First-principles data

Ca₅Ge₂S (space group Cmcm) by r²SCAN → magnetization M 0.0 μ_B/atom
In₅SnBi₃ (space group P4̄3m) by r2SCAN+rVV10 → magnetization M 0.0 μ_B/atom
Mg₃SiPN₅ (space group P2₁2₁2₁) by r2SCAN+rVV10 → magnetization M 0.0 μ_B/atom
Ti₃Ni₅B₂ (space group P4/mbm) by r²SCAN → magnetization M 0.3 μ_B/atom
GeNbO (space group C2/m) by r²SCAN → magnetization M 0.0 μ_B/atom
MgCo₃Zn₂ (space group R3m) by r²SCAN → magnetization M 0.7 μ_B/atom
NiScGa2S5 (space group R3m) by r2SCAN+rVV10 → magnetization M 0.0 μ_B/atom
Ge3Sb4 (space group R-3m) by r2SCAN+rVV10 → magnetization M 0.0 μ_B/atom